First-principles data

compound & system & theory & remark & average inverse phonon lifetime due to defects at 2 THz [ns⁻¹] & average inverse phonon lifetime due to defects at 3 THz [ns⁻¹] & average inverse phonon lifetime due to defects at 4 THz [ns⁻¹] & average inverse phonon lifetime due to defects at 6 THz [ns⁻¹] & average inverse phonon lifetime due to defects at 8 THz [ns⁻¹] & average inverse phonon lifetime due to defects at 12 THz [ns⁻¹] \\
\hline
3C-SiC & Sc dopant on a C site, charge +3, Sc relaxed off the site, like an interstitial beside a vacancy, no free-carrier scattering, 1e20 defects/cm³ & r²SCAN + T-matrix and Boltzmann transport & this method missed its lab check on dopants that give free carriers; the defect's scattering is probably a little low; rough, as an atom is too loosely held to be harmonic & 5.3 & 5.4 & 98 & 140 & 220 & 160 \\